{"compound": "Ni3La2P", "space_group": "Fmmm", "method": "r2SCAN", "La 5d contribution to N(EF) in states per eV per La atom": 0.54, "La 4f contribution to N(EF) in states per eV per La atom": 0.052, "Ni 3d contribution to N(EF) in states per eV per Ni atom": 0.53, "P 3p contribution to N(EF) in states per eV per P atom": 0.28}
{"compound": "Zn6CuTi", "space_group": "Amm2", "method": "r2SCAN", "magnetic moment per atom [Bohr magnetons per atom]": 0.00}